Relaxed structures from a DFT study of Ru substituting for Ti at the (113) twin boundary in C54 TiSi2

They can include metastable forms and reference structures, such as a clean host or a free molecule. Learned potentials proposed many of the starting structures, and made any amorphous part.

A slab (RuSi96Ti47), relaxed in r2SCAN with the first 20 atoms held:
144
Lattice="9.5151 0 0 3.6002 7.5218 0 0 0 40.75" pbc="T T F"
Si 5.832 3.123 18.405
Si 10.589 3.123 18.405
Si 4.633 6.003 18.535
Si 9.391 6.003 18.535
Ti 3.577 1.875 18.972
Ti 8.335 1.875 18.972
Si 1.158 0.936 19.682
Si 5.915 0.936 19.682
Ti 2.395 4.929 19.682
Ti 7.152 4.929 19.682
Si 4.847 6.037 20.796
Si 9.605 6.037 20.796
Si 2.337 2.722 20.983
Si 7.095 2.722 20.983
Si 7.171 7.128 21.169
Si 11.928 7.128 21.169
Ti 4.743 3.61 21.492
Ti 9.501 3.61 21.492
Ti 1.103 0.764 22.145
Ti 5.861 0.764 22.145
Si 8.548 1.41 6.455
Si 3.904 1.542 6.603
Si 5.909 4.738 6.76
Si 10.923 4.689 6.781
Si 6.069 0.383 7.029
Si 1.272 0.36 7.055
Ti 8.408 3.824 7.285
Ru 3.679 3.772 7.582
Ti 7.167 6.787 7.825
Ti 11.983 6.773 7.845
Si 6.013 2.643 7.999
Si 10.708 2.595 7.992
Si 9.554 5.72 8.534
Si 4.807 5.687 8.648
Si 8.338 1.597 8.86
Si 3.564 1.583 8.973
Si 2.345 4.506 9.422
Si 7.147 4.507 9.391
Ti 5.969 0.496 9.645
Ti 1.213 0.481 9.661
Ti 9.546 3.359 10.203
Ti 4.832 3.35 10.254
Si 7.222 6.818 10.396
Si 11.97 6.828 10.394
Si 2.422 2.239 11.046
Si 7.204 2.226 11.033
Si 9.505 5.738 11.13
Si 4.759 5.717 11.18
Si 4.737 1.115 11.785
Si 9.494 1.118 11.776
Ti 2.401 4.594 11.96
Ti 7.165 4.587 11.955
Ti 5.99 7.486 12.54
Ti 10.746 7.481 12.543
Si 4.798 3.427 12.785
Si 9.56 3.433 12.759
Si 3.639 6.335 13.349
Si 8.404 6.329 13.338
Si 2.36 2.324 13.546
Si 7.118 2.318 13.533
Si 5.947 5.224 14.092
Si 10.7 5.224 14.092
Ti 4.768 1.163 14.319
Ti 9.526 1.17 14.314
Ti 3.586 4.084 14.925
Ti 8.345 4.08 14.915
Si 2.417 0.013 15.095
Si 7.177 0.013 15.095
Si 5.987 2.918 15.719
Si 10.744 2.917 15.721
Si 8.315 6.449 15.858
Si 3.56 6.452 15.861
Si 3.534 1.815 16.439
Si 8.293 1.814 16.438
Ti 5.987 5.264 16.629
Ti 10.746 5.264 16.629
Ti 1.188 0.714 17.244
Ti 5.944 0.714 17.243
Si 3.605 4.073 17.489
Si 8.362 4.075 17.486
Si 7.144 7.066 18.029
Si 11.9 7.067 18.032
Si 2.359 4.873 22.314
Si 7.117 4.873 22.313
Si 3.531 1.902 22.947
Si 8.288 1.903 22.947
Si 4.797 5.929 23.193
Si 9.555 5.929 23.192
Si 5.938 3.077 23.69
Si 10.696 3.077 23.69
Ti 7.149 7.059 23.85
Ti 11.907 7.059 23.85
Ti 3.537 4.167 24.488
Ti 8.294 4.167 24.488
Si 1.135 0.722 24.682
Si 5.893 0.722 24.682
Si 5.936 5.322 25.295
Si 10.693 5.322 25.295
Si 3.59 1.814 25.456
Si 8.348 1.814 25.456
Si 3.602 6.434 26.025
Si 8.36 6.434 26.025
Ti 5.945 2.955 26.239
Ti 10.703 2.955 26.239
Ti 2.354 0.064 26.827
Ti 7.111 0.064 26.827
Si 3.537 4.113 27.023
Si 8.295 4.113 27.023
Si 4.709 1.211 27.62
Si 9.466 1.211 27.62
Si 5.956 5.233 27.771
Si 10.714 5.233 27.771
Si 2.409 2.306 28.387
Si 7.166 2.306 28.387
Ti 3.584 6.381 28.567
Ti 8.342 6.381 28.567
Ti 4.761 3.463 29.155
Ti 9.519 3.463 29.155
Si 5.946 7.505 29.391
Si 10.704 7.505 29.391
Si 2.344 4.604 29.873
Si 7.101 4.604 29.873
Si 4.793 1.082 30.144
Si 9.55 1.082 30.144
Si 4.757 5.743 30.722
Si 9.514 5.743 30.722
Ti 2.425 2.244 30.959
Ti 7.183 2.244 30.959
Ti 7.084 6.909 31.614
Ti 11.842 6.909 31.614
Si 4.835 3.434 31.695
Si 9.593 3.434 31.695
Si 2.54 4.461 32.239
Si 7.298 4.461 32.239
Si 1.028 0.503 32.331
Si 5.786 0.503 32.331
Si 3.874 1.883 33.248
Si 8.632 1.883 33.248
Ti 4.719 5.645 33.245
Ti 9.477 5.645 33.245
Ti 1.47 2.78 33.714
Ti 6.228 2.78 33.714
Si 7.047 5.505 34.253
Si 11.805 5.505 34.253

A slab (RuSi96Ti47), relaxed in r2SCAN with the first 20 atoms held:
144
Lattice="9.5151 0 0 3.6002 7.5218 0 0 0 40.75" pbc="T T F"
Si 5.832 3.123 18.405
Si 10.589 3.123 18.405
Si 4.633 6.003 18.535
Si 9.391 6.003 18.535
Ti 3.577 1.875 18.972
Ti 8.335 1.875 18.972
Si 1.158 0.936 19.682
Si 5.915 0.936 19.682
Ti 2.395 4.929 19.682
Ti 7.152 4.929 19.682
Si 4.847 6.037 20.796
Si 9.605 6.037 20.796
Si 2.337 2.722 20.983
Si 7.095 2.722 20.983
Si 7.171 7.128 21.169
Si 11.928 7.128 21.169
Ti 4.743 3.61 21.492
Ti 9.501 3.61 21.492
Ti 1.103 0.764 22.145
Ti 5.861 0.764 22.145
Si 3.62 1.437 6.5
Si 8.377 1.438 6.5
Si 5.986 4.774 6.722
Si 10.744 4.774 6.722
Si 1.206 0.369 7.07
Si 5.964 0.368 7.07
Ti 3.626 3.853 7.303
Ti 8.383 3.853 7.303
Si 5.995 2.652 7.943
Si 10.752 2.652 7.943
Ti 7.216 6.765 7.852
Ti 11.974 6.765 7.853
Si 4.798 5.711 8.592
Si 9.555 5.711 8.592
Si 3.582 1.589 8.892
Si 8.34 1.589 8.893
Si 2.404 4.487 9.41
Si 7.162 4.487 9.409
Ti 1.212 0.486 9.66
Ti 5.97 0.487 9.661
Ti 4.811 3.353 10.213
Ti 9.569 3.353 10.213
Si 7.216 6.82 10.403
Si 11.974 6.82 10.403
Si 2.437 2.23 11.026
Si 7.195 2.23 11.026
Si 4.76 5.723 11.156
Si 9.518 5.723 11.156
Si 4.736 1.112 11.779
Si 9.494 1.112 11.779
Ti 2.406 4.583 11.959
Ti 7.164 4.583 11.959
Ti 5.988 7.487 12.543
Ti 10.745 7.487 12.543
Si 4.802 3.429 12.765
Si 9.56 3.428 12.765
Si 3.641 6.334 13.337
Si 8.398 6.334 13.337
Si 2.361 2.324 13.533
Si 7.118 2.324 13.533
Si 5.945 5.223 14.09
Si 10.703 5.223 14.09
Ti 4.767 1.169 14.315
Ti 9.525 1.169 14.315
Ti 3.588 4.081 14.92
Ti 8.345 4.081 14.92
Si 2.417 0.014 15.095
Si 7.175 0.014 15.095
Si 5.989 2.917 15.717
Si 10.746 2.917 15.717
Si 3.559 6.45 15.858
Si 8.316 6.45 15.858
Si 3.535 1.816 16.439
Si 8.292 1.816 16.439
Ti 5.987 5.264 16.627
Ti 10.744 5.264 16.627
Ti 1.187 0.714 17.243
Ti 5.945 0.714 17.243
Si 3.605 4.074 17.487
Si 8.362 4.074 17.487
Si 7.144 7.067 18.029
Si 11.901 7.067 18.028
Si 2.359 4.874 22.313
Si 7.116 4.873 22.314
Si 3.532 1.903 22.948
Si 8.288 1.905 22.948
Si 4.798 5.926 23.192
Si 9.553 5.928 23.191
Si 5.938 3.076 23.692
Si 10.695 3.077 23.689
Ti 7.147 7.059 23.849
Ti 11.906 7.06 23.848
Ti 3.538 4.166 24.488
Ti 8.295 4.166 24.488
Si 1.135 0.722 24.679
Si 5.894 0.722 24.681
Si 5.933 5.32 25.302
Si 10.693 5.322 25.29
Si 3.591 1.816 25.46
Si 8.346 1.816 25.461
Si 3.601 6.434 26.023
Si 8.362 6.433 26.02
Ti 5.946 2.953 26.245
Ti 10.702 2.958 26.237
Ti 2.354 0.059 26.817
Ti 7.114 0.065 26.828
Si 3.547 4.115 27.025
Si 8.29 4.118 27.03
Si 4.716 1.208 27.628
Si 9.47 1.213 27.619
Si 5.974 5.222 27.786
Si 10.713 5.233 27.762
Si 2.415 2.309 28.369
Si 7.166 2.314 28.408
Ti 3.587 6.382 28.563
Ti 8.326 6.376 28.556
Ti 4.759 3.457 29.171
Ti 9.528 3.462 29.155
Si 2.333 -0.001 29.369
Si 10.716 7.515 29.39
Si 2.333 4.621 29.875
Si 7.115 4.602 29.942
Si 4.8 1.059 30.158
Si 9.565 1.092 30.153
Si 9.564 5.714 30.637
Si 4.793 5.725 30.71
Ti 2.426 2.252 30.918
Ti 7.167 2.202 31.001
Ti 7.073 6.88 31.564
Ti 11.886 6.894 31.584
Si 4.831 3.37 31.733
Si 9.608 3.424 31.674
Si 2.656 4.434 32.213
Si 1.085 0.55 32.332
Si 7.31 4.424 32.342
Si 5.705 0.414 32.441
Ru 9.464 5.615 32.959
Si 3.752 1.729 33.186
Ti 4.796 5.682 33.248
Si 8.646 1.913 33.259
Ti 6.182 2.633 33.693
Ti 1.44 2.887 33.736
Si 11.624 5.576 34.116
Si 7.269 5.835 34.144

A slab (RuSi96Ti47), relaxed in r2SCAN with the first 20 atoms held:
144
Lattice="9.5151 0 0 3.6002 7.5218 0 0 0 40.75" pbc="T T F"
Si 5.832 3.123 18.405
Si 10.589 3.123 18.405
Si 4.633 6.003 18.535
Si 9.391 6.003 18.535
Ti 3.577 1.875 18.972
Ti 8.335 1.875 18.972
Si 1.158 0.936 19.682
Si 5.915 0.936 19.682
Ti 2.395 4.929 19.682
Ti 7.152 4.929 19.682
Si 4.847 6.037 20.796
Si 9.605 6.037 20.796
Si 2.337 2.722 20.983
Si 7.095 2.722 20.983
Si 7.171 7.128 21.169
Si 11.928 7.128 21.169
Ti 4.743 3.61 21.492
Ti 9.501 3.61 21.492
Ti 1.103 0.764 22.145
Ti 5.861 0.764 22.145
Si 3.612 1.438 6.501
Si 8.369 1.438 6.501
Si 5.987 4.774 6.723
Si 10.744 4.774 6.723
Si 1.203 0.369 7.07
Si 5.96 0.369 7.07
Ti 3.626 3.854 7.303
Ti 8.383 3.853 7.303
Si 5.994 2.652 7.943
Si 10.752 2.653 7.943
Ti 7.216 6.766 7.853
Ti 11.973 6.765 7.853
Si 4.797 5.712 8.592
Si 9.555 5.712 8.592
Si 3.582 1.589 8.893
Si 8.34 1.589 8.893
Si 2.404 4.487 9.41
Si 7.162 4.487 9.41
Ti 1.212 0.487 9.661
Ti 5.969 0.487 9.661
Ti 4.811 3.353 10.213
Ti 9.569 3.353 10.213
Si 7.216 6.821 10.403
Si 11.973 6.821 10.403
Si 2.437 2.23 11.026
Si 7.195 2.23 11.026
Si 4.76 5.724 11.156
Si 9.517 5.724 11.156
Si 4.736 1.112 11.779
Si 9.493 1.112 11.779
Ti 2.406 4.583 11.959
Ti 7.163 4.583 11.959
Ti 5.987 7.487 12.543
Ti 10.745 7.487 12.543
Si 4.802 3.429 12.765
Si 9.56 3.429 12.765
Si 3.64 6.335 13.337
Si 8.398 6.334 13.337
Si 2.361 2.325 13.533
Si 7.118 2.325 13.533
Si 5.945 5.223 14.09
Si 10.703 5.223 14.09
Ti 4.767 1.169 14.315
Ti 9.524 1.17 14.315
Ti 3.588 4.082 14.92
Ti 8.345 4.082 14.92
Si 2.417 0.014 15.095
Si 7.175 0.014 15.095
Si 5.989 2.918 15.717
Si 10.746 2.918 15.717
Si 3.559 6.451 15.857
Si 8.316 6.45 15.858
Si 3.534 1.816 16.439
Si 8.292 1.816 16.439
Ti 5.986 5.265 16.627
Ti 10.744 5.265 16.627
Ti 1.187 0.715 17.243
Ti 5.945 0.715 17.243
Si 3.604 4.074 17.487
Si 8.361 4.074 17.487
Si 7.143 7.067 18.029
Si 11.901 7.067 18.028
Si 2.357 4.872 22.315
Si 7.116 4.874 22.313
Si 8.289 1.901 22.946
Si 3.53 1.903 22.951
Si 4.798 5.928 23.192
Si 9.559 5.927 23.194
Si 5.937 3.076 23.688
Si 10.695 3.077 23.692
Ti 7.149 7.057 23.848
Ti 11.906 7.057 23.85
Ti 3.538 4.166 24.486
Ti 8.296 4.167 24.486
Si 1.136 0.718 24.682
Si 5.89 0.722 24.68
Si 5.938 5.319 25.29
Si 10.691 5.323 25.309
Si 3.588 1.814 25.46
Si 8.343 1.814 25.451
Si 3.604 6.429 26.026
Si 8.361 6.436 26.026
Ti 5.94 2.953 26.234
Ti 10.701 2.955 26.246
Ti 2.355 0.065 26.827
Ti 7.113 0.062 26.819
Si 3.525 4.112 27.026
Si 8.305 4.116 27.015
Si 4.705 1.212 27.638
Si 9.468 1.203 27.615
Si 5.952 5.232 27.761
Si 10.762 5.23 27.808
Si 2.406 2.308 28.403
Si 7.173 2.305 28.369
Ti 3.592 6.37 28.575
Ti 8.347 6.379 28.573
Ti 4.759 3.464 29.144
Ti 9.523 3.466 29.134
Si 7.084 0.005 29.364
Si 5.972 7.489 29.392
Si 7.112 4.588 29.84
Si 2.362 4.62 29.996
Si 9.572 1.103 30.124
Si 4.785 1.087 30.191
Si 4.783 5.692 30.716
Si 9.568 5.741 30.724
Ti 7.147 2.238 30.94
Ti 2.407 2.276 31
Ti 11.935 6.861 31.472
Si 4.836 3.387 31.637
Si 9.422 3.435 31.636
Ti 7.132 6.896 31.611
Si 7.219 4.473 32.214
Si 1.145 0.455 32.272
Si 5.988 0.454 32.405
Si 2.295 4.72 32.775
Si 8.494 1.518 33.169
Ti 4.718 5.614 33.22
Ru 10.727 2.641 33.337
Ti 9.372 5.561 33.273
Si 3.636 2.956 33.632
Ti 6.17 2.839 33.748
Si 11.332 6.916 34.054
Si 7 5.464 34.266

A slab (RuSi96Ti47), relaxed in r2SCAN with the first 20 atoms held:
144
Lattice="9.5151 0 0 3.6002 7.5218 0 0 0 40.75" pbc="T T F"
Si 5.832 3.123 18.405
Si 10.589 3.123 18.405
Si 4.633 6.003 18.535
Si 9.391 6.003 18.535
Ti 3.577 1.875 18.972
Ti 8.335 1.875 18.972
Si 1.158 0.936 19.682
Si 5.915 0.936 19.682
Ti 2.395 4.929 19.682
Ti 7.152 4.929 19.682
Si 4.847 6.037 20.796
Si 9.605 6.037 20.796
Si 2.337 2.722 20.983
Si 7.095 2.722 20.983
Si 7.171 7.128 21.169
Si 11.928 7.128 21.169
Ti 4.743 3.61 21.492
Ti 9.501 3.61 21.492
Ti 1.103 0.764 22.145
Ti 5.861 0.764 22.145
Si 3.619 1.437 6.5
Si 8.376 1.438 6.5
Si 5.985 4.774 6.722
Si 10.743 4.774 6.723
Si 1.205 0.368 7.07
Si 5.963 0.369 7.07
Ti 3.625 3.853 7.303
Ti 8.382 3.853 7.303
Si 5.993 2.652 7.943
Si 10.751 2.652 7.943
Ti 7.215 6.765 7.853
Ti 11.972 6.765 7.853
Si 4.797 5.711 8.592
Si 9.554 5.711 8.592
Si 3.581 1.589 8.893
Si 8.339 1.589 8.893
Si 2.403 4.487 9.41
Si 7.161 4.487 9.41
Ti 1.211 0.487 9.661
Ti 5.969 0.487 9.661
Ti 4.81 3.353 10.213
Ti 9.568 3.353 10.214
Si 7.215 6.82 10.403
Si 11.973 6.821 10.403
Si 2.437 2.23 11.026
Si 7.194 2.23 11.026
Si 4.759 5.723 11.156
Si 9.517 5.723 11.156
Si 4.735 1.112 11.779
Si 9.493 1.112 11.779
Ti 2.406 4.583 11.959
Ti 7.163 4.583 11.959
Ti 5.987 7.487 12.543
Ti 10.744 7.487 12.543
Si 4.802 3.429 12.765
Si 9.559 3.429 12.766
Si 3.64 6.334 13.337
Si 8.397 6.334 13.337
Si 2.36 2.324 13.533
Si 7.118 2.324 13.533
Si 5.945 5.223 14.09
Si 10.703 5.223 14.09
Ti 4.767 1.169 14.315
Ti 9.524 1.169 14.315
Ti 3.588 4.081 14.92
Ti 8.345 4.082 14.92
Si 2.417 0.014 15.095
Si 7.175 0.014 15.095
Si 5.989 2.917 15.717
Si 10.746 2.917 15.717
Si 3.559 6.45 15.858
Si 8.316 6.45 15.858
Si 3.535 1.816 16.439
Si 8.292 1.816 16.439
Ti 5.987 5.264 16.627
Ti 10.744 5.265 16.627
Ti 1.187 0.714 17.243
Ti 5.945 0.715 17.243
Si 3.604 4.074 17.487
Si 8.362 4.074 17.487
Si 7.144 7.067 18.029
Si 11.901 7.067 18.029
Si 2.358 4.873 22.314
Si 7.117 4.873 22.314
Si 3.53 1.901 22.942
Si 8.29 1.903 22.947
Si 4.797 5.931 23.191
Si 9.559 5.927 23.193
Si 5.938 3.076 23.688
Si 10.693 3.082 23.694
Ti 7.151 7.059 23.852
Ti 11.906 7.06 23.85
Ti 3.537 4.167 24.485
Ti 8.297 4.167 24.489
Si 1.139 0.723 24.681
Si 5.893 0.721 24.681
Si 5.94 5.32 25.29
Si 10.69 5.323 25.303
Si 3.587 1.814 25.447
Si 8.346 1.815 25.452
Si 3.61 6.433 26.014
Si 8.366 6.438 26.027
Ti 5.944 2.958 26.236
Ti 10.705 2.955 26.25
Ti 2.355 0.071 26.826
Ti 7.117 0.064 26.824
Si 3.53 4.122 27.017
Si 8.304 4.122 27.021
Si 4.69 1.22 27.609
Si 9.466 1.199 27.617
Si 5.971 5.237 27.758
Si 10.744 5.236 27.802
Si 2.42 2.302 28.414
Si 7.179 2.317 28.383
Ti 3.6 6.363 28.555
Ti 8.358 6.391 28.579
Ti 4.773 3.471 29.124
Ti 9.516 3.466 29.149
Si 7.052 0.013 29.386
Si 5.934 7.511 29.396
Si 2.392 4.561 29.914
Si 7.112 4.615 29.87
Si 4.814 1.092 30.134
Si 9.596 1.075 30.132
Si 4.768 5.722 30.722
Si 9.556 5.756 30.704
Ti 7.117 2.23 30.943
Ti 2.383 2.237 31.03
Ru 11.969 6.814 31.335
Si 4.856 3.444 31.601
Si 9.584 3.452 31.642
Ti 7.124 6.828 31.556
Si 7.41 4.429 32.248
Si 1.002 0.379 32.361
Si 2.347 4.55 32.435
Si 5.259 0.892 32.546
Si 7.634 0.799 33.186
Ti 9.51 5.918 33.193
Ti 4.791 5.48 33.264
Ti 10.673 2.572 33.607
Si 3.689 2.744 33.59
Ti 6.238 2.901 33.732
Si 11.97 6.237 34.097
Si 7.156 5.501 34.26
